{"formula": "HfSi2", "sg": "Cmcm", "case": "0.2 at.% excess Hf", "xc": "PBEsol + dilute-defect thermodynamics", "remark": "the same calculation in r2SCAN missed its lab check on diffusion in compounds; a lower path may exist", "effective diffusion activation energy along [100] at 300 °C, Hf vacancy mechanism, sum of formation and migration energies [eV]": 8.20, "Arrhenius activation energy of D_a for the Si antisite-vacancy pair at 300 °C, including defect formation and migration [eV]": 10.22, "total effective activation energy along a for diffusion by vacancy pairs (divacancies) at 300 °C, formation plus migration [eV]": 5.07, "apparent activation energy of a-axis diffusion by the Hf interstitial mechanism at 300 °C, including defect formation and migration [eV]": 5.66}